[DFT (r2SCAN)] amorphous In-Ga-O with In:Ga = 1:2, Ga atom (bonded to 4 O at 1.82 to 1.87 Å), defect-free quenched configuration #7 (remark: such values missed their lab check; a learned potential made the glass): quadrupole interaction constant C_Q of the ⁷¹Ga nucleus = 17.5 MHz, ηQ = 0.57
[DFT (r2SCAN)] amorphous Ga-Zn-O with Ga:Zn = 2:1, Ga atom (bonded to 5 O; to 4 O without the defect; 2.34 Å from the defect) at an O vacancy (charge +2; the missing O was bonded to 2 Ga and 1 Zn; nearest metals Ga at 2.3 Å, Ga at 2.5 Å, Ga at 2.6 Å, Zn at 3.1 Å and Ga at 3.4 Å) (remark: such values missed their lab check; a learned potential made the glass): quadrupole interaction constant C_Q of the ⁷¹Ga nucleus = -24.3 MHz, ηQ = 0.83